{"compound": "Sr2SiS4", "space_group": "No. 40", "method": "HSE", "remark": "without LO-TO splitting", "highest optical phonon frequency at Γ [cm-1]": 542}
{"compound": "BaGeF4", "space_group": "P4/mmm", "method": "HSE", "computed minimum vertical band gap [eV]": 5.965, "reciprocal of the direction-averaged inverse hole effective mass [m_e]": 2.111}
{"compound": "Ca2SrZr2O7", "space_group": "No. 139", "method": "MACE-MPA-0 (machine-learned potential)", "remark": "without LO-TO splitting", "highest optical phonon frequency at Γ [cm-1]": 757}
{"compound": "CoAlCu", "space_group": "No. 107", "method": "r²SCAN", "formation energy per atom [eV atom⁻¹]": -0.1}
{"compound": "FrKTiCl6", "space_group": "No. 216", "method": "HSE", "remark": "doubtful", "reciprocal of the direction-averaged inverse hole effective mass [m_e]": 2.187}
{"compound": "BaLaAuS2Se", "space_group": "No. 63", "method": "r2SCAN+D4", "reciprocal of the direction-averaged inverse hole effective mass [m_e]": 0.654}
{"compound": "NiMgS2", "space_group": "No. 115", "method": "HSE", "remark": "doubtful: it includes the strain energy of another functional's geometry", "formation energy per atom [eV atom⁻¹]": -0.7}
{"compound": "SrCaY4Ag4Au2", "space_group": "No. 44", "method": "r2SCAN+SOC", "mean atomic volume [Å3/atom]": 24}
{"compound": "L11 PtPd", "space_group": "R-3m", "method": "GGA-PBEsol", "lowest ω_opt(Γ) (< 0 if imaginary) [cm-1]": 108.0}
{"compound": "CsK2Br3", "space_group": "No. 71", "method": "r²SCAN", "static dielectric constant ε0": 6}
{"compound": "HgZn2Te3", "space_group": "No. 44", "method": "Stillinger-Weber (force field)", "remark": "without LO-TO splitting", "highest optical phonon frequency at Γ [cm-1]": 271}
{"compound": "TaAu", "space_group": "No. 123", "method": "BLYP", "mean atomic volume [Å3/atom]": 19}
{"compound": "K4H4Te3S", "space_group": "P1", "method": "GGA-PBEsol", "mean atomic volume [Å3/atom]": 26}
{"compound": "Ge5S2Se2Te", "space_group": "No. 160", "method": "GGA-PBEsol", "bulk elastic modulus [GPa]": 49}
{"compound": "rocksalt CaO", "space_group": "No. 225", "system": "-1% biaxial strain in the (110) plane", "method": "r²SCAN", "D_calc [g/cm3]": 3.397, "avg. NN distance rNN [Å]": 2.381, "shortest bond length from O to its first coordination sphere [Å]": 2.381, "longest O–neighbour distance in the first coordination sphere [Å]": 2.400, "lattice strain perpendicular to the (110) planes [%]": 0.581, "measured": "unstrained CaO (halite, Fm-3m): density 3.35 g/cm³ (calculated from molar volume)"}
{"compound": "Pt3Au2Cu", "space_group": "No. 164", "system": "-1.5% uniaxial strain along [1-100]", "method": "SevenNet-l3i5 (machine-learned potential)", "remark": "without LO-TO splitting", "highest optical phonon frequency at Γ [cm-1]": 223}
{"compound": "AlTiPt6", "space_group": "No. 123", "system": "on the lattice of MgTiPt6", "method": "r²SCAN", "electronic density of states near the Fermi level (within about 0.2 eV) [states/eV per atom]": 0.498}
{"compound": "FrLuSe2", "space_group": "No. 194", "method": "GGA-PBEsol", "mean atomic volume [Å3/atom]": 31}
{"compound": "Zn3S2Se", "space_group": "No. 160", "system": "+1.5% biaxial strain in the (0001) plane", "method": "DFT-LDA", "total energy per atom referenced to zero strain [meV/atom]": 4.096, "mean biaxial stress (tension positive) [GPa]": 2.136}
{"compound": "HfTaAlC", "space_group": "P-6m2", "method": "r²SCAN", "electronic density of states near the Fermi level (within about 0.2 eV) [states/eV per atom]": 0.319}
{"compound": "PbAgBi", "space_group": "No. 186", "method": "GGA-PBEsol", "bulk elastic modulus [GPa]": 52}
{"compound": "TaCo2Al", "space_group": "No. 225", "system": "-0.75% uniaxial strain along [110]", "method": "SevenNet-0 (machine-learned potential)", "remark": "without LO-TO splitting", "highest optical phonon frequency at Γ [cm-1]": 239}
{"compound": "ordered SnS1.75Se0.25", "space_group": "No. 160", "system": "at 3 GPa", "method": "GGA-PBEsol", "lowest ω_opt(Γ) (< 0 if imaginary) [cm-1]": 52.09, "average κL at room temperature [W m⁻¹ K⁻¹]": 6.495, "κL (⊥ c, 300 K) [W m⁻¹ K⁻¹]": 6.292, "κL,c(300 K) [W m⁻¹ K⁻¹]": 6.901, "mean phonon thermal conductivity κph at room temperature, excluding phonon-isotope scattering [W m⁻¹ K⁻¹]": 6.613}
{"compound": "PdAu3", "space_group": "No. 139", "method": "MACE-MPA-0 (machine-learned potential)", "mean atomic volume [Å3/atom]": 17}
{"compound": "In4GaP4As", "space_group": "No. 44", "method": "r²SCAN", "D_calc [g/cm3]": 4.814, "avg. NN distance rNN [Å]": 2.518, "unit cell dimension a [Å]": 4.133, "lattice constant b [Å]": 4.133, "c-axis length [Å]": 29.40, "⟨d⟩ from the As site to its 4 NNs [Å]": 2.608}
{"compound": "WC-type ZrSe", "space_group": "P-6m2", "method": "GGA-PBEsol", "mean atomic volume [Å3/atom]": 19}
{"compound": "ilmenite LiNbO3", "system": "-2% biaxial strain in the (11-20) plane", "method": "M06-SX", "computed bandgap [eV]": 6.1, "measured": "unstrained LiNbO3 (R3c): optical gap 3.72 eV (single crystal, nominally pure, congruent composition (Li-deficient), optical transmission edge)"}
{"compound": "Li2AgAuZrS4", "space_group": "No. 23", "method": "B1WC", "computed minimum vertical band gap [eV]": 2.889}
{"compound": "Pb3Sn2CdTe6", "space_group": "C2/m", "method": "MACE-MPA-0 (machine-learned potential)", "mean atomic volume [Å3/atom]": 33}
{"compound": "ZnPbP2", "space_group": "No. 115", "method": "HSE", "computed minimum vertical band gap [eV]": 0.325}
{"compound": "Ca3CdO4", "space_group": "No. 47", "system": "-1.5% biaxial strain in the (001) plane, other dimensions held", "method": "PET-OMAD-S+D3(BJ) (machine-learned potential)", "total energy per atom referenced to zero strain [meV/atom]": 5.703, "mean biaxial stress (tension positive) [GPa]": -4.859}
{"compound": "AlGaP2O8", "space_group": "No. 5", "method": "HSE", "remark": "without LO-TO splitting", "highest optical phonon frequency at Γ [cm-1]": 1240}